r²SCAN predicts that oxygen at an interstitial site near the junction of monoclinic-phase HfO<sub>2</sub>(001) and amorphous SiO<sub>2</sub> (host a-SiO<sub>2</sub>, depth from interface 1: 5.5 Å, bonded neighbors: 1 O at q = +2, 2 Si at q = -2) (remark: one site in one model; a metastable level in HSE06; includes a wider rearrangement of the stack; the defect moves or rebonds away from this site; its depth differs with its charge; the same calculation in HSE06 missed its lab check) has a transition level above valence band of monoclinic HfO2 (+2/+1) of 1.60 eV and a transition level above valence band of monoclinic HfO2 (0/-1) of 2.34 eV.